Simulation summary

| Crystal | Space group | Functional | Result | experimental value |
|---|---|---|---|---|
| CuHg2InSe4 | Cm | hybrid DFT (HSE06) | calculated minimum direct energy gap 0.24 eV; D_calc 6.85 g/cm³; energy above the convex hull of competing phases 24 meV/atom | - |
| cubic barium titanium oxide | Pm-3m | hybrid DFT (HSE06) | calculated minimum direct energy gap 3.33 eV; D_calc 6.16 g/cm³; energy above the convex hull of competing phases 12 meV/atom | band gap = 3.41 eV (thermal gap from high-temperature equilibrium conductivity (above 600 C), conductivity minimum vs PO2), density = 6.02 g/cm³ (cubic) |
| BaBiLuO6Sr | Pc | hybrid DFT (HSE06) | calculated minimum direct energy gap 3.64 eV | - |
| BaClN3 | P21/m | r2SCANh | calculated minimum direct energy gap 5.46 eV; calculated band gap with SOC 5.27 eV; D_calc 3.68 g/cm³; energy above the convex hull of competing phases 34 meV/atom | - |
| Ca5P3F | P63/mcm | hybrid DFT (HSE06) | calculated minimum direct energy gap 1.30 eV | - |
| Al2AsCuSe2 | I-4m2 | hybrid DFT (HSE06) | calculated minimum direct energy gap 1.83 eV; D_calc 4.36 g/cm³; energy above the convex hull of competing phases 15 meV/atom | - |
| Rb2SnO2 | P212121 | HSEsol | calculated minimum direct energy gap 2.97 eV; calculated band gap with SOC 2.97 eV; D_calc 4.50 g/cm³; energy above the convex hull of competing phases -13 meV/atom | - |
| Y2ScN3 | P-3m1 | DFT (r2SCAN) | calculated minimum direct energy gap 1.04 eV | - |
| Bi2MgO6Sn | R3 | HSEsol | calculated minimum direct energy gap 4.49 eV; calculated band gap with SOC 3.85 eV; D_calc 8.38 g/cm³; energy above the convex hull of competing phases 34 meV/atom | - |
| WMo2O6 | P42/mnm | r2SCANh | calculated minimum direct energy gap 1.13 eV; calculated band gap with SOC 0.94 eV; D_calc 7.55 g/cm³; energy above the convex hull of competing phases 32 meV/atom | - |
| S2Si2Te | Cc | hybrid DFT (HSE06) | calculated minimum direct energy gap 2.54 eV | - |
| MgSb2Te4 | R-3m | hybrid DFT (HSE06) | calculated minimum direct energy gap 0.77 eV; calculated band gap with SOC 0.46 eV | - |